DFT results

crystal & symmetry & theory & result \\
\hline
TaNbNiRh & No. 99 & r2SCAN & mean Bader basin volume (Ta) 15.3 Å³; mean Bader basin volume (Nb) 14.6 Å³; mean Bader basin volume (Ni) 13.3 Å³; mean Bader basin volume (Rh) 17.4 Å³ \\
Ba5P3 & No. 12 & r2SCAN+rVV10 & mean Bader basin volume (Ba) 31.8 Å³; mean Bader basin volume (P) 40.6 Å³ \\
Ag7ZnF12 & R-3 & r2SCAN & mean Bader basin volume (Ag) 20.4 Å³; mean Bader basin volume (Zn) 8.2 Å³; mean Bader basin volume (F) 15.1 Å³ \\
Mn3P & No. 82 & r2SCAN & mean Bader basin volume (Mn) 11.9 Å³; mean Bader basin volume (P) 16.7 Å³ \\
KAgPaTe3 & Cmcm & r2SCAN+rVV10 & mean Bader basin volume (K) 22.2 Å³; mean Bader basin volume (Ag) 22.6 Å³; mean Bader basin volume (Pa) 23.1 Å³; mean Bader basin volume (Te) 43.3 Å³ \\
C6H6Cl2N2Pt & No. 14 & r2SCAN+rVV10 & mean Bader basin volume (Pt) 20.6 Å³; mean Bader basin volume (C) 10.2 Å³; mean Bader basin volume (N) 12.4 Å³; mean Bader basin volume (H) 5.3 Å³; mean Bader basin volume (Cl) 30.4 Å³ \\
Co8O2(AsO6)(AsO4)2 & No. 12 & r2SCAN+U & mean Bader basin volume (Co) 9.0 Å³; mean Bader basin volume (As) 7.0 Å³; mean Bader basin volume (O) 12.4 Å³ \\
Ca5Pd2Bi & No. 140 & r2SCAN & mean Bader basin volume (Ca) 17.1 Å³; mean Bader basin volume (Pd) 41.1 Å³; mean Bader basin volume (Bi) 60.9 Å³ \\